First-principles data

r2SCAN+rVV10 predicts that the band of the bend of CH bonded to two C and Hf (mixed with the C-C stretch of CH bonded to two C and Hf; the highest in wavenumber of 5 such; 4 modes per cell) at the reacting site after the step O-Hf(C5H5)2Cl* + H2O → O-Hf(C5H5)2(OH)* + HCl (earlier: HfCp2Cl2 binds at O-H and loses Cl as HCl) on alpha-cristobalite SiO₂ (101) surface carrying 4.9 × 10¹⁴ single silanols/cm² (1.6 nm² cell) (remark: such values missed their lab check in r2SCAN+rVV10; the product may have lower forms) has a min. harmonic freq. in the band of 1464 1/cm and a highest harmonic frequency in the band of 1475 1/cm.
LAK on r2SCAN geometries gives an O atom (bonded to 1 In and 2 Ga; 3.46 Å from the defect) at interstitial H (charge -1; as H on metal; nearest metals Zn at 1.7 Å, In at 1.9 Å, In at 2.7 Å, In at 3.3 Å and Ga at 3.3 Å) in amorphous In-Ga-Zn oxide (In:Ga:Zn = 5:1:3) (remark: such values missed their lab check; a learned potential made the glass; usually not the lowest form at this charge) an electric quadrupole coupling constant C_Q of the O-17 nucleus of 5.07 MHz.
r²SCAN gives a Ga atom (with a share of the trapped electrons; neighbours O at 1.87, 1.90 and 2.02 Å; nearest metal Zn at 2.52 Å; 3.63 Å from the defect) at interstitial H (charge -1; as a hydroxyl; nearest metals Ga at 2.4 Å, In at 2.8 Å, Zn at 2.9 Å, Zn at 3.0 Å and Ga at 3.6 Å) in In-Ga-Zn oxide (amorphous, 3:2:1 metal atomic ratio) (remark: a learned potential made the glass; it may ionize in a larger cell; metals trap two of the electrons, and in HSE06 such forms are almost never as stable as charge +1; includes a lasting rearrangement of the glass) a s-electron gain inside the atomic sphere vs. the same atom with no defect of 0.14.
r2SCAN+rVV10 predicts that a single Al atom adsorbed at the B step edge (triangular microfacet) of Rh(111) (remark: this method missed its lab check on barriers; the slab's magnetism may be an artefact) has a diffusion barrier for hops on the terrace above the step of 0.210 eV, a migration barrier along the step bottom, by hopping of 0.287 eV, an E_hop for descent over the step (from the upper edge) of 0.589 eV, an Ehrlich-Schwoebel (ES) barrier, hopping mechanism, as descent saddle minus terrace saddle of 0.471 eV, a step-descent barrier by exchange, from the upper step edge of 0.331 eV and an ESB for descent by exchange (descent transition state relative to terrace transition state) of 0.212 eV.
r2SCAN+rVV10 predicts that the Mo adatom on pseudomorphic 2 ML Cu/Pt(111) (remark: not checked against measurements; the adatom is metastable, as it's lower once it enters or rearranges the surface; it may sink or react before it hops; it's partly embedded in the top layer; the program warned about an electronic state; functionals disagree on its spin; the slab's magnetism may be an artefact; the added element's arrangement is assumed) has a hopping barrier along the easiest diffusion direction of 0.210 eV and an activation energy for adatom exchange with a surface atom of 0.041 eV.
r2SCAN+rVV10 predicts that a single Ru adatom at an A step (with a square microfacet) of Os(0001) (remark: this method missed its lab check on barriers) has a diffusion barrier for hops on the terrace above the step of 0.542 eV, a migration barrier along the step bottom, by hopping of 1.265 eV, an E_hop for descent over the step (from the upper edge) of 0.848 eV, an Ehrlich-Schwoebel (ES) barrier, hopping mechanism, as descent saddle minus terrace saddle of 0.085 eV, a step-descent barrier by exchange, from the upper step edge of 1.114 eV and an ESB for descent by exchange (descent transition state relative to terrace transition state) of 0.351 eV.
HSE06 ΔSCF on r2SCAN+rVV10 geometries predicts that a C atom (bonded to 2 H, C and Al; one of 3 alike) of intact adsorbed AlEt3 on β-Si₃N₄(0001) slab with 6.0 F and 6.0 NH per nm² on its surface (coverage 0.67 per nm²) (remark: its lab check passed, but had no case like this; at best metastable, as a reacted form is lower) has a C 1s BE (vs. E_vac of the adsorbate-free surface, one-point calibration to experiment) of 288.23 eV.
PBEsol on HSE06 geometries predicts that Al on Zr's site next to C on O's site in monoclinic ZrO2 (P21/c) (charge +2, spin 1/2, on the O site with 3 Zr at a mean 2.09 Å, about C1 symmetry, nucleus: O with 1 Al at 1.88 Å and 3 Zr at 2.19 to 2.30 Å, 2.72 Å from the atom with the most spin) has a Fermi contact hyperfine coupling a_iso of ¹⁷O of -6.91 MHz, an axial component of the ¹⁷O hyperfine tensor, (A∥ − A_iso)/2 of -2.24 MHz and a spin-up minus spin-down electron count in the atom's Voronoi cell of 0.015 electrons.
DD-r2SCAN predicts that Ir on the Al site (IrAl) in wurtzite aluminium nitride (P6₃mc, no. 186) (net spin 1 μB at charge +1 and 2 μB at charge 0) (remark: such values missed their lab check) has a free-to-bound emission linewidth at 0 K (electron capture in charge state +1) of 0.53 eV and a PL band width W(0 K) for hole capture by the 0 state of 0.51 eV.
r²SCAN gives an O atom (bonded to 1 In and 2 Zn; 3.58 Å from the defect) at an O vacancy holding one H (charge +1; as H on metal; the missing O was bonded to 2 In and 1 Zn; nearest metals In at 2.1 Å, Zn at 2.5 Å, Zn at 2.6 Å, In at 2.7 Å and Zn at 3.2 Å) in In-Ga-Zn oxide (amorphous, 2:1:2 metal atomic ratio) (remark: such values missed their lab check; a learned potential made the glass) an electric quadrupole coupling constant C_Q of the O-17 nucleus of -4.38 MHz and a ηQ of 0.88.
PBEsol on HSE06 geometries gives the S–Cu complex (S_{O}–Cuᵢ) in monoclinic hafnium(IV) oxide (P2₁/c, no. 14) (charge 0, spin 1/2, on the O site with 3 Hf at a mean 2.08 Å, about C1 symmetry, nucleus: Hf with 7 O at 2.08 to 2.25 Å and 1 Cu at 2.84 Å, 2.84 Å from the atom with the most spin) (remark: this charge is never the stable one) a spin-up minus spin-down electron count in the atom's Voronoi cell of 0.075 electrons.
HSE06 ΔSCF gives an N atom (bonded to 1 H at 1.01 Å and 2 Si at 1.67 to 1.72 Å; 5.7 Å from the defect's centre; 1.5 Å into the amorphous Si3N4 from the interface) at an N vacancy (charge 0; spin moment 1 μB; 1.2 Å into the amorphous Si3N4 from the interface) in a stack of Si(111) with an overlayer of Si₃N₄ (remark: atoms' shifts narrowly missed their lab check; one small model of the interface; the mean of any spin-split line) a N 1s XPS peak shift toward higher binding energy from the average position inside the amorphous Si₃N₄ before the defect is introduced of 0.09 eV.
G0W0@ωB97X-D3(BJ)//ωB97X-D3(BJ) predicts that gaseous Cu(O2CH) (name: (formato)copper) (remark: not checked against measurements) has a negative of the energy of occupied level 1 relative to vacuum, counted from the highest, degenerate levels grouped of 9.3 eV, a negative of the energy of occupied level 2 relative to vacuum, counted from the highest, degenerate levels grouped of 10.3 eV, a negative of the energy of occupied level 3 relative to vacuum, counted from the highest, degenerate levels grouped of 10.4 eV, a negative of the energy of occupied level 4 relative to vacuum, counted from the highest, degenerate levels grouped of 10.6 eV, a negative of the energy of occupied level 5 relative to vacuum, counted from the highest, degenerate levels grouped of 11.2 eV and a negative of the energy of occupied level 6 relative to vacuum, counted from the highest, degenerate levels grouped of 11.6 eV.
DD-PBE0 on HSE06 geometries gives the Al–Zr complex (AlLa–ZrLa) in A-lanthanum sesquioxide (charge 0, spin 1/2, about Cs symmetry, nucleus: Zr with 5 O at 2.05 to 2.34 Å and 1 Al at 3.12 Å, part of the defect and with the most spin) (remark: not checked against measurements; this charge is never the stable one) a ⁹¹Zr nuclear quadrupole coupling constant (NQCC) of -71.7 MHz.
HSE06 on r2SCAN geometries predicts that an O atom (bonded to 4 In at 2.02 to 2.37 Å) in amorphous In-Ga-Zn oxide (In:Ga:Zn = 2:1:1) (defect-free, quenched sample 8) (remark: such values missed their lab check; a learned potential made the glass) has an electric quadrupole coupling constant C_Q of the O-17 nucleus of -2.39 MHz.
harmonic transition-state theory on RPBE//rev-vdW-DF2 gives SiHCH₃* → CH₃* + SiH* on the Sc/Si-terminated ScSi(010) surface (lattice parameters c < a < b) a log10 of the forward rate constant in s⁻¹ at 200 °C of 8.0, a log10 of the forward rate constant in s⁻¹ at 300 °C of 8.9, a log10 of the forward rate constant in s⁻¹ at 400 °C of 9.6 and a 300 °C reverse rate constant per site at unit coverages, log10(k/s⁻¹) of 5.1.